Computed values

Ir on the Si site (Ir_Si) in tetragonal silicon disulfide (I-42d, no. 122) (1 of 8 replaced) was studied in PBEsol, where its net spin moment of the cell equals 0.999 μB and its largest spin moment on one atom equals 0.414 μB.
Within PBEsol, Ti on the vanadium site (Ti_V) (site 3 of 3) in trigonal HfV3In2C2 (hafnium vanadium indium carbide) (P3m1, no. 156) (1 of 12 replaced) is found to have a substitution energy of -0.78 eV.